At the HISS level, an O vacancy with added 2 F near the interface of amorphous HfO2 on amorphous SiO2 (model 2) (1.0 Å into the amorphous HfO2 from interface 1) (remark: one site in one model; shallow levels aren't counted) shows a charge state stable throughout the band gap of amorphous HfO2 of 0.00 e.